{"formula": "bcc Mo(001)–hcp Ru(10-10) contact", "case": "bottom-up sequence, lattice matching 7:6 (surface cells), largest strain 1.5%, in-plane rotation of close-packed rows 11° per successive crystal", "xc": "PBEsol", "remark": "the same calculation in r2SCAN missed its lab check; an idealized interface; a lower structure may exist", "work of adhesion between the lower Mo and the upper Ru [J/m²]": 5.33}
{"formula": "rock-salt TiN(001) / Al-terminated θ-CuAl2(110) junction", "case": "bottom-up sequence, lattice matching 12:5 (surface cells), largest strain 2.2%, in-plane rotation of close-packed rows 16° per successive crystal", "xc": "r²SCAN", "remark": "this method missed its lab check; an idealized interface; a lower structure may exist", "work of adhesion per unit area for CuAl2 atop TiN [J/m²]": 1.13}
{"formula": "MoSi2(110)/TaN(111)/MoSi2(110) trilayer (C11b MoSi2, 7 atomic layers of N-terminated rock-salt TaN)", "case": "written from the bottom layer up, lattice-matched with 3:7:3 surface cells, strains up to 3.3%, close-packed rows misoriented by 19° at the lower interface and 19° at the upper", "xc": "PBEsol", "remark": "the same calculation in r2SCAN missed its lab check; an idealized interface", "interfacial work of adhesion, TaN to upper MoSi2 [J/m²]": 1.59}
{"formula": "fcc Rh(111) / 1 atomic plane of hcp Ru(0001) / fcc Rh(111) junction", "case": "listed from the bottom up, strained by up to 0.4%, close-packed rows parallel, the two leads twinned", "xc": "r²SCAN", "remark": "this method missed its lab check; an idealized interface; it has moments that may be an artifact", "adhesion energy between the ruthenium layer and the upper rhodium [J/m²]": 5.19}
{"formula": "bcc Mo(110) / 4 atomic planes of bcc Ta(110) / fcc Cu(111) junction", "case": "written from the bottom layer up, lattice-matched with 7:7:9 surface cells, strains up to 3.9%, close-packed rows misoriented by 0° at the lower interface and 6° at the upper", "xc": "r²SCAN", "remark": "this method missed its lab check; an idealized interface", "work of adhesion (between the lower Mo and the Ta) [J/m²]": 5.94, "adhesion energy between the tantalum layer and the upper copper [J/m²]": 3.64}
{"formula": "fcc Cu(111) / bcc Mo(110) junction", "case": "bottom-up sequence, lattice matching 10:8 (surface cells), largest strain 0.9%, in-plane rotation of close-packed rows 6° per successive crystal", "xc": "PBEsol", "remark": "the same calculation in r2SCAN missed its lab check; an idealized interface", "work of adhesion between the lower Cu and the upper Mo [J/m²]": 3.82}
{"formula": "the C40 NbSi2(0001) / 7 atomic planes of Ta-terminated rock-salt TaN(111) / C40 NbSi2(0001) junction", "case": "listed from the bottom up, matched at 3:7:3 surface cells, strained by up to 0.6%, each crystal's close-packed rows turned from the last one's by 17° then 17°", "xc": "PBEsol", "remark": "the same calculation in r2SCAN missed its lab check; an idealized interface", "interfacial work of adhesion, TaN to upper NbSi2 [J/m²]": 4.84}
{"formula": "coincidence interface of C54 TiSi2(001) with Ta-terminated WC-type TaN(0001)", "case": "interface built from 7 and 19 surface cells respectively, rotated 4.2° relative to each other, TaN strain components -1.2% and -1.8%, shortest cell edge a and longest c", "xc": "RPBE", "remark": "the same calculation in r2SCAN missed its lab check; an idealized interface", "interfacial adhesion energy [J/m²]": 3.66}
{"formula": "interface between fcc Cu(111) and C40-type NbSi2(0001)", "case": "bottom-up sequence, lattice matching 4:1 (surface cells), largest strain 2.7%, in-plane rotation of close-packed rows 28° per successive crystal", "xc": "RPBE", "remark": "the same calculation in r2SCAN missed its lab check; an idealized interface", "Wad (NbSi2 on Cu) [J/m²]": 2.56}
{"formula": "fcc Cu(111) / 4 atomic planes of CsCl-type NiAl(110) / fcc Cu(111) junction", "case": "bottom layer first, near-coincidence cell with 16, 8 and 16 surface unit cells, strain no more than 3.3%, twist angles between neighbouring crystals' close-packed directions θ1 = 10°, θ2 = 10°, parallel lead orientations (no twin)", "xc": "RPBE", "remark": "the same calculation in r2SCAN missed its lab check; an idealized interface", "adhesion energy per unit area at the upper Cu/NiAl interface [J/m²]": 2.09}
{"formula": "bcc Nb(110)–hcp Ru(0001) contact", "case": "bottom-up sequence, lattice matching 9:11 (surface cells), largest strain 0.1%, in-plane rotation of close-packed rows 5° per successive crystal", "xc": "RPBE", "remark": "the same calculation in r2SCAN missed its lab check; an idealized interface", "work of adhesion between the lower Nb and the upper Ru [J/m²]": 4.17}
{"formula": "the coincidence interface of Ru(0001) with TiN(001)", "case": "matched at 16:11 surface cells, rotated by 4.3°, TiN strained by 3.1% and -0.2%", "xc": "r²SCAN", "remark": "this method missed its lab check; an idealized interface", "interfacial adhesion energy [J/m²]": 2.11}
{"formula": "the coincidence interface of Ru(0001) with N-terminated wurtzite AlN(000-1)", "case": "matched at 4:3 surface cells, rotated by 30°, AlN strained by 0.5% and 0.5%", "xc": "r2SCAN+rVV10", "remark": "the same calculation in r2SCAN missed its lab check; an idealized interface", "interfacial adhesion energy [J/m²]": 4.11}
{"formula": "the MnP-type NiSi(010) / one sheet of graphene / MnP-type NiSi(010) junction", "case": "listed from the bottom up, matched at 3:16:3 surface cells, strained by up to 1.9%, each crystal's close-packed rows turned from the last one's by 10° then 10°, taking the sheet's zigzag rows", "xc": "r2SCAN+rVV10", "remark": "the same calculation in r2SCAN missed its lab check; an idealized interface; a lower structure may exist", "work of adhesion (between the graphene and the upper NiSi) [J/m²]": 0.45}
{"formula": "bcc Mo(110)/TiN(111)/bcc Mo(110) junction with 3 atomic layers of N-terminated rock-salt TiN", "case": "stack given from the bottom up, 10/9/10 in-plane cell matching, maximum strain 0.9%, parallel close-packed rows", "xc": "RPBE", "remark": "the same calculation in r2SCAN missed its lab check; an idealized interface", "adhesion energy per unit area at the upper Mo/TiN interface [J/m²]": 3.78}
{"formula": "coincidence interface of Al3Sc(111) with Ti(0001)", "case": "1:4 lattice match, 0° rotation, strains of -1.6% and -1.6% in Ti", "xc": "RPBE", "remark": "the same calculation in r2SCAN missed its lab check; an idealized interface", "interfacial adhesion energy [J/m²]": 2.97}
{"formula": "Ta-terminated rock-salt TaN(111) barrier layer of 3 atomic planes between fcc Cu(111) leads", "case": "stack listed bottom to top, 13:9:13 surface unit cells, maximum strain 1.5%, twist between close-packed rows of successive crystals 14° then 14°, leads twinned", "xc": "PBEsol", "remark": "the same calculation in r2SCAN missed its lab check; an idealized interface", "adhesion energy per unit area at the upper Cu/TaN interface [J/m²]": 4.20}
{"formula": "the coincidence interface of Si-terminated CoSi2(111) with N-terminated WC-type TaN(0001)", "case": "matched at 7:12 surface cells, rotated by 10.9°, TaN strained by -2.2% and -2.2%", "xc": "r2SCAN+rVV10", "remark": "the same calculation in r2SCAN missed its lab check; an idealized interface; its electronic or magnetic state is unsure; a lower structure may exist; the clean interface may be only metastable; the parted face is only metastable", "interfacial adhesion energy [J/m²]": 3.78, "work of separation W_sep without interfacial atom transfer [J/m²]": 3.78}
{"formula": "the fcc Cu(111) / CsCl-type ScAl(110) junction", "case": "listed from the bottom up, matched at 20:7 surface cells, strained by up to 0.9%, each crystal's close-packed rows turned from the last one's by 6°", "xc": "r²SCAN", "remark": "this method missed its lab check; an idealized interface", "Wad (ScAl on Cu) [J/m²]": 2.66}
{"formula": "CsCl-type RhAl(110)–rock-salt TiN(111)–CsCl-type RhAl(110) trilayer with 7 atomic planes of N-terminated TiN", "case": "written from the bottom layer up, lattice-matched with 6:10:6 surface cells, strains up to 1.7%, close-packed rows misoriented by 19° at the lower interface and 19° at the upper", "xc": "r²SCAN", "remark": "this method missed its lab check; an idealized interface", "interfacial work of adhesion, TiN to upper RhAl [J/m²]": 2.10}
{"formula": "interface between fcc Cu(111) and B20-type RhSi(001)", "case": "bottom-up sequence, lattice matching 15:4 (surface cells), largest strain 2.4%, in-plane rotation of close-packed rows 6° per successive crystal", "xc": "RPBE", "remark": "the same calculation in r2SCAN missed its lab check; an idealized interface", "Wad (RhSi on Cu) [J/m²]": 1.60}
{"formula": "L12 Al3Sc(111) / 4 atomic planes of W2N (fcc metal with ordered N in half of its octahedral holes)(001) / L12 Al3Sc(111) junction", "case": "listed from the bottom up, matched at 3:5:3 surface cells, strained by up to 3.1%, close-packed rows parallel, the two leads twinned", "xc": "RPBE", "remark": "the same calculation in r2SCAN missed its lab check; an idealized interface", "interfacial work of adhesion, W2N to upper Al3Sc [J/m²]": 2.25}
{"formula": "coincidence interface of B20 CoSi(001) with TiN(001)", "case": "domain-matched at 4:9 surface unit cells, 0° twist, TiN carrying strains of -2.4% and -2.4%", "xc": "r2SCAN+rVV10", "remark": "the same calculation in r2SCAN missed its lab check; an idealized interface; the interface was relaxed in a higher electronic state", "interfacial adhesion energy [J/m²]": 1.75}
{"formula": "the coincidence interface of Ir(111) with Al-terminated α-Al2O3(0001)", "case": "matched at 3:1 surface cells, rotated by 30°, Al2O3 strained by -1.1% and -1.1%", "xc": "PBEsol", "remark": "the same calculation in r2SCAN missed its lab check; an idealized interface", "interfacial adhesion energy [J/m²]": 1.25}
{"formula": "the fcc Rh(111) / 4 atomic planes of rock-salt TiC(001) / fcc Rh(111) junction", "case": "listed from the bottom up, matched at 15:10:15 surface cells, strained by up to 1.4%, each crystal's close-packed rows turned from the last one's by 4° then 4°, the two leads twinned", "xc": "RPBE", "remark": "the same calculation in r2SCAN missed its lab check; an idealized interface", "adhesion energy per unit area at the upper Rh/TiC interface [J/m²]": 2.32}
{"formula": "bcc Mo(110) / 7 atomic planes of N-terminated rock-salt TiN(111) / fcc Cu(111) junction", "case": "written from the bottom layer up, lattice-matched with 10:9:12 surface cells, strains up to 1.9%, close-packed rows misoriented by 0° at the lower interface and 29° at the upper", "xc": "PBEsol", "remark": "the same calculation in r2SCAN missed its lab check; an idealized interface", "interfacial work of adhesion between TiN and the underlying Mo [J/m²]": 5.81, "adhesion energy per unit area at the upper Cu/TiN interface [J/m²]": 2.36}
{"formula": "bcc W(110) / Si-terminated fluorite NiSi2(111) junction", "case": "bottom-up sequence, lattice matching 15:8 (surface cells), largest strain 2%, in-plane rotation of close-packed rows 5° per successive crystal", "xc": "PBEsol", "remark": "the same calculation in r2SCAN missed its lab check; an idealized interface", "Wad (NiSi2 on W) [J/m²]": 3.48}
{"formula": "bcc-Mo(110)/B1-TaC(001)/bcc-Mo(110) trilayer with 4 atomic layers of TaC", "case": "written from the bottom layer up, lattice-matched with 7:5:7 surface cells, strains up to 0.8%, close-packed rows misoriented by 9° at the lower interface and 9° at the upper", "xc": "RPBE", "remark": "the same calculation in r2SCAN missed its lab check; an idealized interface", "adhesion energy per unit area at the upper Mo/TaC interface [J/m²]": 2.77}
{"formula": "interface joining the (111) face of fcc copper to the (10-10) face of hcp ruthenium", "case": "bottom-up sequence, lattice matching 10:5 (surface cells), largest strain 1.8%, in-plane rotation of close-packed rows 19° per successive crystal", "xc": "RPBE", "remark": "the same calculation in r2SCAN missed its lab check; an idealized interface", "work of adhesion between the lower Cu and the upper Ru [J/m²]": 2.65}
{"formula": "Mo2N (fcc metal with ordered N in half of its octahedral holes)(001) / bcc W(110) junction", "case": "bottom-up sequence, lattice matching 3:8 (surface cells), largest strain 2.7%, in-plane rotation of close-packed rows 8° per successive crystal", "xc": "RPBE", "remark": "the same calculation in r2SCAN missed its lab check; an idealized interface", "work of adhesion (W_adh) between the lower Mo2N slab and the upper tungsten slab [J/m²]": 3.40}
{"formula": "bcc Mo(110) / D022 Al3V(112) junction", "case": "bottom-up sequence, lattice matching 11:3 (surface cells), largest strain 0.7%, in-plane rotation of close-packed rows 18° per successive crystal", "xc": "r²SCAN", "remark": "this method missed its lab check; an idealized interface", "Wad (Al3V on Mo) [J/m²]": 3.68}
{"formula": "fcc Cu(111) / 4 atomic planes of Mo2N (fcc metal with ordered N in half of its octahedral holes)(001) / fcc Cu(111) junction", "case": "stack listed bottom to top, 10:3:10 surface unit cells, maximum strain 2%, twist between close-packed rows of successive crystals 14° then 14°, leads twinned", "xc": "r²SCAN", "remark": "this method missed its lab check; an idealized interface", "adhesion energy per unit area at the upper Cu/Mo2N interface [J/m²]": 2.37}